{"formula": "NiSi₃As", "sg": "P3̄m1", "xc": "r2SCAN", "cell volume per atom [Å³ per atom]": 17.5}
{"formula": "350 °C-annealed GaSb with an AlSb content of 20% and beryllium doping of 10^19.87 cm⁻³ (growth conditions: 700 °C, anion share 0.92, 10^−3 bar hydrogen)", "xc": "HSE (33% exact exchange) defect energies in mass action", "log10 of the p-type carrier density in 1/cm³": 19.87, "log10 of the solid solubility limit in atoms/cm³": 20.09, "supersaturation Δμ [eV]": -0.106}